DFT results

the first transition state in the aqueous cleavage of the Zr-O bond of Zr(OH)F2-OZr(OH)3 (a cluster model of ZrO2) by HF with H3O⁺, 3 further explicit waters, etchant at 1 mol/L, its parts already together, a path on which the metal first binds the new group; at this point: Zr-F forms by B3LYP-D4/C-PCM => Zr–O_LG distance (LG: leaving group) 1.967 angstrom, abs(ν_imag) 71 cm-1, r(Zr–F, forming) 2.663 angstrom, forming bond–leaving group bond angle 75 deg